With PW6B95-D3(BJ)//ωB97X-D3(BJ), we obtain for the abstraction reaction WCl<sub>5</sub> + GeH<sub>3</sub> → WCl<sub>4</sub> + GeH<sub>3</sub>Cl in the gas phase (remark: the same calculation in ωB97M-V missed its lab check on transition metals' reaction enthalpies; strong spin-orbit coupling is left out) a ΔH of reaction at 298 K of -148.3 kJ/mol.

With HISS, we obtain for interstitial oxygen in amorphous In<sub>2</sub>O<sub>3</sub> (site where the 0 charge state forms a peroxide anion, one O coordinated to three In at 2.17, 2.46 and 2.46 Å, the other to two In at 2.12 and 2.22 Å) (remark: a learned potential made the glass; not checked against measurements, and a related check on crystals missed; a single hole may be bound too weakly; one site in one model; may include the glass's own relaxation; includes a lasting rearrangement of the glass) a (-1/0) level's depth below the conduction band minimum of 0.90 eV and a (-1/0) level relative to the valence band maximum of 2.02 eV.